ZnIrF6 in R-3, (0001) surface, ending in 3 F over Ir, from the bulk band edges; HSE06; E_vac − E_VBM 9.59 eV
half-Heusler ScNiBi in F-43m, (110) surface, ending in ScNiBi over ScNiBi, from the bulk band edges; HSE06; E_vac − E_VBM 3.77 eV